Computed values

Os2Ga5Si in Pc, (010) surface
functional: DFT-r2SCAN
surface energy: 1.2 J/m²